Ta3Fe (Pm-3n), neutral Ta-on-Fe antisite, 32-atom cell, Fe-rich by DFT-r2SCAN => defect formation energy 0.36 eV
ZrIrIn5 (P4/mmm, #123), neutral indium monovacancy (V_In) (11-fold site), vs. pure elements, 28 atoms/cell by vdW-DF-C09 (remark: doubtful: it includes the strain energy of another functional's geometry) => defect formation energy 1.04 eV